Computed values

tetragonal BaMgBiF [No. 129], (102) slab, outermost layer MgF, subsurface Bi, from the bulk band edges by hybrid DFT (HSE06) -> ionization potential 3.81 eV
tetragonal Cu2InAlS4 [No. 82], (102) slab, outermost layer S, subsurface Cu2InAlS3, from the bulk band edges by DFT (r2SCAN) -> ionization potential 5.46 eV
triclinic Mg4TiN4 [No. 2], (-221) slab, outermost layer Mg4TiN4, subsurface Mg4TiN4, from the bulk band edges by hybrid DFT (HSE06) -> ionization potential 4.62 eV
orthorhombic lithium thioantimonite [No. 33], (100) slab, outermost layer S, subsurface Li, from the bulk band edges by DFT (r2SCAN) -> ionization potential 5.77 eV